Task: estimate the HSE06 on r2SCAN geometries result for C-doped BP (F-43m, 6.7×10²⁰ cm⁻³, 1.56% of P sites substituted) (periodic array of neutral dopants, at the undoped r2SCAN lattice, no spin-orbit coupling) (remark: this method missed its lab check).
Answer: m*h,opt 0.398 m_0 and ħω_p 1.52 eV

Task: estimate the HSE06 on r2SCAN geometries result for InAlP₂:Zn (P-4m2, [Zn] = 6.8×10²⁰ cm⁻³, 6.25% of In sites) (ordered alloy, periodic array of neutral dopants, at the undoped r2SCAN lattice, no spin-orbit coupling) (remark: this method missed its lab check).
Answer: m*h,opt 0.623 m_0 and ħω_p 1.23 eV

Task: estimate the HSE06 on r2SCAN geometries result for F-43m AlP with [Zn_Al] = 1.5×10²¹ cm⁻³ (6.25% of Al sites) (periodic array of neutral dopants, at the undoped r2SCAN lattice, no spin-orbit coupling) (remark: this method missed its lab check).
Answer: m*h,opt 0.628 m_0 and ħω_p 1.83 eV

Q: What does r2SCAN meta-GGA give for Sn-doped GaAs (F-43m, 6.9×10²⁰ cm⁻³, 3.12% of As sites substituted) (periodic array of neutral dopants, at the undoped r2SCAN lattice, no spin-orbit coupling) (remark: the same calculation in HSE06 missed its lab check; the mass is rough, as the band is strongly mixed)?
A: The m*h,opt is 0.404 m_0 and the ħω_p is 1.53 eV.

Task: estimate the HSE06 on r2SCAN geometries result for Cd-substituted GaAlAs₂ (P-4m2, 12.5% of the Al sublattice, dopant concentration 1.4×10²¹ cm⁻³) (ordered alloy, periodic array of neutral dopants, at the undoped r2SCAN lattice, no spin-orbit coupling) (remark: this method missed its lab check; the mass is rough, as the band is strongly mixed).
Answer: m*h,opt 0.509 m_0 and ħω_p 1.93 eV

Task: estimate the TASK on r2SCAN geometries result for Si₃Ge:Be (P-4m2, [Be] = 7.5×10²⁰ cm⁻³, 6.25% of Ge sites) (ordered alloy, periodic array of neutral dopants, at the undoped r2SCAN lattice, no spin-orbit coupling) (remark: the same calculation in HSE06 missed its lab check).
Answer: m*h,opt 0.350 m_0 and ħω_p 2.44 eV

Task: estimate the HSE06 on r2SCAN geometries result for Tl-substituted Si₃Ge (P-4m2, 4.17% of the Si sublattice, dopant concentration 1.5×10²¹ cm⁻³) (ordered alloy, periodic array of neutral dopants, site beside 2 Si and 2 Ge, at the undoped r2SCAN lattice, site symmetry mm2, no spin-orbit coupling) (remark: this method missed its lab check; another form is close in energy, and other methods may prefer it; the band is ill-defined at some k-points; the mass is rough, as the band is strongly mixed).
Answer: m*h,opt 0.381 m_0 and ħω_p 2.34 eV

Task: estimate the HSE06 on r2SCAN geometries result for Be-doped BAs (F-43m, 5.7×10²⁰ cm⁻³, 1.56% of B sites substituted) (periodic array of neutral dopants, at the undoped r2SCAN lattice, no spin-orbit coupling) (remark: this method missed its lab check).
Answer: m*h,opt 0.339 m_0 and ħω_p 1.52 eV

Task: estimate the LAK on r2SCAN geometries result for Si₃Ge:Tl (P-4m2, [Tl] = 3.8×10²⁰ cm⁻³, 3.12% of Ge sites) (ordered alloy, periodic array of neutral dopants, at the undoped r2SCAN lattice, no spin-orbit coupling) (remark: the same calculation in HSE06 missed its lab check; the mass is rough, as the band is strongly mixed).
Answer: m*h,opt 0.387 m_0 and ħω_p 1.16 eV

Task: estimate the LAK on r2SCAN geometries result for F-43m AlP with [C_P] = 1.5×10²¹ cm⁻³ (6.25% of P sites) (periodic array of neutral dopants, at the undoped r2SCAN lattice, no spin-orbit coupling) (remark: the same calculation in HSE06 missed its lab check).
Answer: m*h,opt 0.706 m_0 and ħω_p 1.72 eV

Q: What does TASK on r2SCAN geometries give for Be-doped AlP (F-43m, 7.6×10²⁰ cm⁻³, 3.12% of Al sites substituted) (periodic array of neutral dopants, at the undoped r2SCAN lattice, no spin-orbit coupling) (remark: the same calculation in HSE06 missed its lab check)?
A: The m*h,opt is 0.636 m_0 and the ħω_p is 1.28 eV.